{"formula": "Y3Cu2Zn4", "case": "slab cut parallel to the (001) plane, about 8 Å thick, orientation given in the ordered crystal's axes, with scandium in place of the outermost yttrium", "xc": "vdW-DF-cx", "density of states N(E) averaged over approximately EF ± 0.2 eV [states/eV per atom]": 0.900}
{"formula": "Rh4NiZn(010) surface", "sg": "C2/m", "case": "d_slab = 3.9 Å", "xc": "LDA", "remark": "doubtful", "density of states N(E) averaged over approximately EF ± 0.2 eV [states/eV per atom]": 2.063}
{"formula": "U2Co2In", "sg": "P4/mbm", "case": "(100) surface, 14.6 Å film", "xc": "LDA", "remark": "doubtful: it includes the strain energy of another functional's geometry", "specific surface energy [J/m²]": 2.0}
{"formula": "Ba2HfS2Se2(100) surface", "sg": "I4/mmm", "case": "d_slab = 12.3 Å", "xc": "sX-LDA", "remark": "doubtful: it includes the strain energy of another functional's geometry", "specific surface energy [J/m²]": 0.6}
{"formula": "Ti2CoGa3", "sg": "P63/mmc", "xc": "LDA", "total magnetic moment per atom [μB/atom]": 0.2}
{"formula": "BaAg4Sb2", "sg": "P42/mnm", "case": "(100) surface, 12.7 Å film", "xc": "MS-B86bl", "work function [eV]": 4.0}
{"formula": "IrCo6Pt", "sg": "Pmmm", "case": "neutral Co vacancy (site 3 of 3), 32-atom cell, from the pure elements", "xc": "PBEsol", "defect formation enthalpy ΔHf [eV]": 1.9}
{"formula": "Nb2WMo6(100) surface", "sg": "C2/m", "case": "d_slab = 18.2 Å", "xc": "HSE06", "density of states N(E) averaged over approximately EF ± 0.2 eV [states/eV per atom]": 0.540}
{"formula": "CaAuAl4Ge2", "sg": "R-3m", "case": "In substituting for Al (next to 1 Au and 3 Ge), 1 in 16", "xc": "HSE06", "ΔE_sub [eV]": 0.5}
{"formula": "Sr2FeTaO6", "case": "slab cut parallel to the (010) plane, around 11 Å in thickness", "xc": "PBEsol+DMFT", "remark": "not the ground state", "computed band gap Eg [eV]": 3.0}
{"formula": "Ni2Se3", "sg": "R-3", "xc": "mBEEF", "density of states N(E) averaged over approximately EF ± 0.4 eV [states/eV per atom]": 0.552}
{"formula": "Ni3Te2Se4(110) surface", "sg": "C2/m", "case": "d_slab = 14.4 Å", "xc": "r2SCAN+rVV10", "density of states N(E) averaged over approximately EF ± 0.2 eV [states/eV per atom]": 0.618}